First-principles data

DFT (r2SCAN) predicts that a near-interface Si dangling bond with three Si back-bonds at HfO2/Si(001) (0.6 Å into the Si from interface 1, the upper (001) face of Si against HfO2, total charge +1, reaction: among the atoms of Si-H + H on an anion, a step that breaks Si-H and O-H and forms Si-H and O-H) (remark: one path at one site in one model; a more direct path may be much lower; the same calculation in HSE06 missed its lab check) has a transition-state energy relative to the isolated neutral dangling bond, gas-phase H2 and a hole at the Si valence-band maximum of 0.32 eV.